DFT results

According to r2SCAN+rVV10 with HSE06 band edges, a cubic CdSe(110)/MgB7(011) heterostructure has a valence-band offset (CdSe minus MgB7) of -1.14 eV and a conduction-band offset (CdSe minus MgB7) of -1.91 eV.
At the r2SCAN+rVV10 level, the cubic CdSe(111)A/RbHoSe2(0001) interface, coincidence cell 2 shows a work of separation W_sep of 0.445 J m⁻², a shortest distance across the interface of 2.74 Å and a dipole-induced potential shift at the interface of 3.01 eV.
According to r2SCAN+rVV10 with HSE06 band edges, the SrSn(001)/NaF(100) contact, coincidence cell 2 (remark: this method failed a lab check: a barrier's change between two metals on one substrate) has an n-type SBH of 2.55 eV and a p-type SBH of 6.28 eV.
At the r2SCAN+rVV10 with HSE06 band edges level, an Y2Ti2O7(110)/Lu2Sn2O7(110) heterostructure shows a valence-band offset (Y2Ti2O7 minus Lu2Sn2O7) of -0.175 eV and a conduction-band offset (Y2Ti2O7 minus Lu2Sn2O7) of -0.125 eV.
According to r2SCAN+rVV10, the hexagonal La(0001)/ZrN(100) interface has a work of separation W_sep of 1.91 J m⁻², a shortest distance across the interface of 2.65 Å and a CPD of 1.17 eV.
According to r2SCAN+rVV10, Fm-3m Th(100) on Cmcm Ta3N5(001) has a shortest distance across the interface of 2.27 Å and a dipole-induced potential shift at the interface of 0.490 eV.
At the PBEsol level, tetragonal LaPtBeO (space group P4/nmm) shows a G-modulus of 40 GPa and a tensile modulus of 105 GPa.
According to r2SCAN+rVV10, I4/mmm In(001) on P212121 KAs(001) has a shortest distance across the interface of 3.02 Å and a dipole-induced potential shift at the interface of 2.29 eV.